DFT (r2SCAN) predicts that the (100) surface of CaCu3O4 (space group Pm-3n) (ending in half a plane of CaCu2 over CuO4) has a magnetization integrated within the sphere around each topmost Cu atom of 0.41 μ_B.
r2SCAN+U gives a (001) slab of perovskite Mn2CrSbO6 (terminated by half a plane of Mn2O2 over 2 O) a magnetization integrated within the sphere around each topmost Mn atom of 3.97 μ_B and a magnetization integrated within the sphere around each topmost Cr atom of 2.35 μ_B.
DFT (r2SCAN) predicts that the (111) surface of SrCu2O3 (space group Cmmm) (ending in O over Cu) has a magnetization integrated within the sphere around each topmost Cu atom of 0.38 μ_B.
DFT (r2SCAN) predicts that a (10-11) slab of NiCu3 (space group R-3m) (terminated by half a plane of Cu over Cu and Ni) has a magnetization integrated within the sphere around each topmost Ni atom of 0.56 μ_B.
r2SCAN+U gives a (001) slab of calcium ferrite (CaFe2O4) (terminated by O over O and Ca) a magnetization integrated within the sphere around each topmost Fe atom of 3.88 μ_B.
DFT (r2SCAN) gives a (101) slab of ZrMnGe (space group Pnma) (terminated by ZrGe over Zr) a magnetization integrated within the sphere around each topmost Mn atom of 3.75 μ_B.
DFT (r2SCAN) predicts that a (110) slab of Tb2CuGe4O12 (space group P-1) (terminated by O over GeO, O and O) (remark: 4f moments left out) has a magnetization integrated within the sphere around each topmost Cu atom of 0.68 μ_B.
r2SCAN+U gives the (011) surface of ZnFe2(AsO4)2(OH)2 (space group P21/c) (ending in O over half a plane of Zn and OH) a magnetization integrated within the sphere around each topmost Fe atom of 3.82 μ_B.
DFT (r2SCAN) predicts that a (01-12) slab of CaMg2Ni9 (space group R-3m) (terminated by 3 Ni over Mg) has a magnetization integrated within the sphere around each topmost Ni atom of 0.65 μ_B.
DFT (r2SCAN) gives a (010) slab of CuV3O8 (space group P-1) (terminated by VO over O) a magnetization integrated within the sphere around each topmost Cu atom of 0.00 μ_B and a magnetization integrated within the sphere around each topmost V atom of 0.00 μ_B.
r2SCAN+U gives a (110) slab of Ge2MoO6 (space group C2/c) (terminated by Ge over 3 O) a magnetization integrated within the sphere around each topmost Mo atom of 0.41 μ_B.
r2SCAN+U gives a (110) slab of rutile NiF2 (terminated by F over Ni2F2) a magnetization integrated within the sphere around each topmost Ni atom of 1.73 μ_B.
DFT (r2SCAN) predicts that a (101) slab of MgTi5O10 (space group P21/m) (terminated by 4 O over MgTiO2) has a magnetization integrated within the sphere around each topmost Ti atom of 0.60 μ_B.
DFT (r2SCAN) gives a (100) slab of Pr2Tl (space group Pmmn) (terminated by Pr2Tl over Pr2Tl) (remark: 4f moments left out) a magnetization integrated within the sphere around each topmost Pr atom of 0.28 μ_B.
DFT (r2SCAN) gives the (10-10) surface of NiPt2O6 (space group P-31m) (ending in half a plane of NiO2 over PtO2) a magnetization integrated within the sphere around each topmost Ni atom of 1.04 μ_B.
DFT (r2SCAN) predicts that the (010) surface of NaTi5Se8 (space group C2/m) (ending in NaTi5Se8 over NaTi5Se8) has a magnetization integrated within the sphere around each topmost Ti atom of 0.64 μ_B.